Computed values

| crystal | space group | case | functional | remark | transverse orbital magnetoresistance Δρ/ρ (averaged over three axes, with field times mean free path at 100 T nm) [%] | transverse orbital magnetoresistance Δρ/ρ (averaged over three axes, with field times mean free path at 1000 T nm) [%] | longitudinal orbital magnetoresistance Δρ/ρ (averaged over three axes, with field times mean free path at 100 T nm) [%] | longitudinal orbital magnetoresistance Δρ/ρ (averaged over three axes, with field times mean free path at 1000 T nm) [%] |
|---|---|---|---|---|---|---|---|---|
| epsilon-TiH2 | I4/mmm | r2SCAN structure | HSE06 + Boltzmann transport with a constant mean free path | not checked against measurements | 1.3 | 65 | 0.69 | 22 |
| LiMgPdSn | #216 | r2SCAN structure | r2SCAN + spin-orbit coupling + Boltzmann transport with a constant mean free path | not checked against measurements | 0.51 | 20 | 0.42 | 17 |
| MgPd2 | #62 | r2SCAN structure, axes b < a < c | LAK + Boltzmann transport with a constant mean free path | not checked against measurements | 2.7 | 53 | 1.1 | 15 |
| SrPtSb | #187 | r2SCAN structure | LAK + Boltzmann transport with a constant mean free path | not checked against measurements; without dispersion, so weakly bound layers or chains may lie too far apart | 0.13 | 8.1 | 0.033 | 2.0 |
| fluorite-type PtAl2 | - | r2SCAN structure | r2SCAN + Boltzmann transport with a constant mean free path | not checked against measurements | 0.35 | 14 | 0.31 | 9.5 |
| WTe2 | Pmn21 | r2SCAN structure, axes a < b < c | PBEsol + Boltzmann transport with a constant mean free path | not checked against measurements; without dispersion, so weakly bound layers or chains may lie too far apart; its Fermi surface is small, so slight doping could change this greatly | 3.3 | 110 | 1.1 | 13 |
| V3GeN | #63 | r2SCAN structure, axes a < c < b | PBEsol + Boltzmann transport with a constant mean free path | not checked against measurements; a lower, magnetic state may exist | 1.8 | 37 | 0.80 | 15 |
| Li3Al2 | R-3m | r2SCAN structure | r2SCAN + Boltzmann transport with a constant mean free path | not checked against measurements | 0.92 | 19 | 0.38 | 13 |
| L21 Ni2NbSn | - | r2SCAN structure | LAK + Boltzmann transport with a constant mean free path | not checked against measurements; the lattice has imaginary phonons at 295 K in one or more functionals | 0.25 | 9.2 | 0.26 | 11 |
| TiRuGe | #46 | r2SCAN structure, axes c < a < b | HSE06 + Boltzmann transport with a constant mean free path | not checked against measurements | 1.5 | 44 | 0.50 | 8.2 |
| LaAuBi2 | #129 | r2SCAN structure | LAK + Boltzmann transport with a constant mean free path | not checked against measurements; without dispersion, so weakly bound layers or chains may lie too far apart | 3.3 | 87 | 1.6 | 24 |
| Sr2Bi3 | Pnna | r2SCAN structure, axes c < b < a | LAK + Boltzmann transport with a constant mean free path | not checked against measurements; without dispersion, so weakly bound layers or chains may lie too far apart | 3.6 | 140 | 1.1 | 9.5 |
| Ni5Ga3Sn2 | #63 | r2SCAN structure, axes a < c < b | PBEsol + Boltzmann transport with a constant mean free path | not checked against measurements | 3.1 | 60 | 1.8 | 23 |
| tetragonal Mo2N | - | r2SCAN structure | r2SCAN + spin-orbit coupling + Boltzmann transport with a constant mean free path | not checked against measurements; the lattice has imaginary phonons at 295 K in one or more functionals | 1.5 | 45 | 0.69 | 20 |
| LaZnSn | #194 | r2SCAN structure | r2SCAN + spin-orbit coupling + Boltzmann transport with a constant mean free path | not checked against measurements | 2.9 | 88 | 0.19 | 5.3 |
| beta-LiAl | - | r2SCAN structure | r2SCAN + Boltzmann transport with a constant mean free path | not checked against measurements | 4.2 | 140 | 2.0 | 42 |